Q: What does r2SCAN give for neutral V_C in rhombohedral TaNbC2 (R-3m, #166) (28-atom cell, from the pure elements)?
A: The defect formation energy is 0.50 eV.

Task: estimate the PBEsol result for neutral Si_i in tetragonal SnPbSi2Ge4 (I-4, #82) (32-atom cell, from the pure elements).
Answer: defect formation energy 2.55 eV